First-principles data

Formula  Case  Functional  Remark  Result
α-cristobalite SiO2(101) with 4.9 Si-H per nm²  O atom (in C2H5O2; bonded to C, and to Si of the surface) of reacted acetic acid (turned into C2H5O2 (with H from the slab, on Si)), coverage 0.61 per nm²  r2SCAN on r2SCAN+rVV10 geometries  other products may be lower  Bader charge of O (ground state) -1.40 e; Bader charge of O (with the core hole, counting its charge) -0.79 e; adsorbate's gain of Bader electrons with the core hole (which overstates the charge transfer) 0.16
surface-hydroxylated m-HfO2(-111) (2.3 OH_t and 2.3 OH_br per nm²)  Br atom (in Br3Si; bonded to Si, and to Hf of the surface; one of 2 alike) of reacted SiBr4 (split into Br3Si (on Hf and O) and Br (on Hf)), adsorbed at an areal density of 0.76/nm²  HSE06 ΔSCF on r2SCAN+rVV10 geometries  its lab check passed, but had no case like this; other products may be lower  core-level Br 3d5/2 binding energy (from the vacuum level of the adsorbate-free surface, calibrated to one measured line) 74.74 eV